Calculated properties

With HISS, we obtain for an O vacancy near the interface of orthorhombic Hf0.5Zr0.5O2(100) on amorphous SiO2 (0.3 Å into the orthorhombic Hf0.5Zr0.5O2 from interface 2, at a site bonded to 1 Hf + 1 Si + 1 Zr) (remark: one site in one model; a metastable level in HSE06; the defect moves or rebonds away from this site; the same calculation in HSE06 missed its lab check) an E_t − E_V (+2/+1, o-Hf0.5Zr0.5O2) of 5.09 eV and an E_t − E_V (+1/0, o-Hf0.5Zr0.5O2) of 3.95 eV.